Simulation summary

the (112̄0) InAlSb₂ surface (P3m1) (8.9 Å slab) was studied in SCAN (remark: doubtful: it includes the strain energy of another functional's geometry), where its E_surf equals 0.5 J/m2.

The (010) surface of Ga2Al3 (C2/m) (7.4 Å film) was studied in PBE, where its E_surf equals 0.7 J/m2.

the (100) Sr₂LaTaAs₄ surface (C2/m) (7.1 Å slab) was studied in PBE, where its E_surf equals 1.1 J/m2.

Within MACE-MPA-0 (machine-learned potential), the (112̄0) MoSiC₂ surface (P6₃mc) (4.7 Å slab) is found to have an E_surf of 2.1 J/m2.

Within r2SCAN, the (110) half-Heusler NbRuSb surface (8.7 Å slab) is found to have an E_surf of 2.0 J/m2.

Within PET-MAD-S 1.6 (machine-learned potential), the (112̄0) PtCuAl₄ surface (R3̄m) (4.1 Å slab) is found to have an E_surf of 1.5 J/m2.

Within r2SCAN, the (101̄0) delta′-NbN surface (P6₃/mmc) (7.7 Å slab) (remark: doubtful: it includes the strain energy of another functional's geometry) is found to have an E_surf of 2.4 J/m2.

the (112̄0) TiCu surface (P6̄m2) (7.9 Å slab) was studied in EAM (force field), where its E_surf equals 1.7 J/m2.

Within PET-OMAD-S (machine-learned potential), the (010) GaAl₂PAs₂ surface (Imm2) (6.0 Å slab) is found to have an E_surf of 0.8 J/m2.

Within PBE, the (101̄0) LiMg₂ surface (P3̄m1) (5.5 Å slab) (remark: doubtful: it includes the strain energy of another functional's geometry) is found to have an E_surf of 0.7 J/m2.

Within PBEsol, the (11-20) surface of VSiC2 (P3m1) (4.7 Å film) is found to have an E_surf of 2.4 J/m2.

the (112̄0) Ga₂Al₃As₄Sb surface (R3m) (4.1 Å slab) was studied in PET-OMat-S (machine-learned potential), where its E_surf equals 0.5 J/m2.

The (100) surface of Cu3SbSe4 (I-42m) (8.6 Å film) was studied in r2SCAN (remark: doubtful: it includes the strain energy of another functional's geometry), where its E_surf equals 0.6 J/m2.

Within PBEsol, the (010) surface of Ta2WMo2 (Fmmm) (6.8 Å film) is found to have an E_surf of 3.1 J/m2.

Within PBE, the (0001) D019 Mg₃Sn surface (10.3 Å slab) is found to have an E_surf of 0.5 J/m2.

The (110) surface of zinc-blende CdTe (F-43m) (11.4 Å film) was studied in SevenNet-l3i5 (machine-learned potential), where its E_surf equals 0.2 J/m2.

Within PBEsol, the (100) Ni₃Sn surface (Pmmn) (10.5 Å slab) is found to have an E_surf of 1.7 J/m2.

Within PW91, the (0001) delta-Al₃Ni₂ surface (19.6 Å slab) is found to have an E_surf of 1.7 J/m2.

the (110) Fe₂CoNi surface (P4/mmm) (6.8 Å slab) was studied in vdW-DF-C09 (remark: doubtful: it includes the strain energy of another functional's geometry), where its E_surf equals 3.3 J/m2.

Within PBEsol, the (010) surface of Ga2AlPAs2 (Imm2) (8.0 Å film) (remark: doubtful: it includes the strain energy of another functional's geometry) is found to have an E_surf of 0.8 J/m2.

the (100) InTaO₂S₂ surface (Cmmm) (13.5 Å slab) was studied in PBE, where its E_surf equals 0.8 J/m2.

Within PBE, the (101̄0) CuH surface (P6₃mc) (9.8 Å slab) (remark: doubtful: it includes the strain energy of another functional's geometry) is found to have an E_surf of 0.6 J/m2.

Within rev-vdW-DF2, the (101̄0) AuCuSn₂ surface (P3̄m1) (7.5 Å slab) (remark: doubtful: it includes the strain energy of another functional's geometry) is found to have an E_surf of 0.8 J/m2.

the (112̄0) Al₂PSb surface (R3m) (4.1 Å slab) was studied in PET-MAD-S 1.6 (machine-learned potential), where its E_surf equals 0.5 J/m2.

Within r2SCAN, the (100) Sn₂CGe surface (Pmn2₁) (3.9 Å slab) is found to have an E_surf of 0.7 J/m2.

Within LDA, the (11-20) surface of InGaP2 (R-3m) (7.5 Å film) (remark: doubtful: it includes the strain energy of another functional's geometry) is found to have an E_surf of 0.7 J/m2.

Within PBEsol, the (010) HfSnO₄ surface (P2₁/m) (5.2 Å slab) is found to have an E_surf of 1.7 J/m2.

the (001) Au surface (I4/mmm) (10.1 Å slab) was studied in MACE-MPA-0 (machine-learned potential), where its E_surf equals 1.1 J/m2. In experiments on Au (Fm-3m), the mean surface energy is 1.35 J/m² (solid-vapor interface).

the (101̄0) PtSb₂ surface (P3̄m1) (3.5 Å slab) was studied in PBE, where its E_surf equals 0.6 J/m2.

the (110) L10 FePt surface (P4/mmm) (5.7 Å slab) was studied in LDA (remark: doubtful: it includes the strain energy of another functional's geometry), where its E_surf equals 2.8 J/m2.

Within LDA, the (100) TiGeSi surface (Fdd2) (3.7 Å slab) (remark: doubtful: it includes the strain energy of another functional's geometry) is found to have an E_surf of 2.0 J/m2.

Within PBE, the (001) surface of Li9Al4 (C2/m) (15.5 Å film) (remark: doubtful: it includes the strain energy of another functional's geometry) is found to have an E_surf of 0.7 J/m2.